crystal & case & method & remark & E$_{seg}$ at the most stable segregation site, relative to a substitutional site in bulk RuAl (negative if bound) [eV] \\
\hline
Mn substituting for Al at the Σ3 (112)[1-10] symmetric tilt grain boundary in CsCl-type RuAl & one solute atom per 0.87 nm² & RPBE & not checked against measurements & -0.12 \\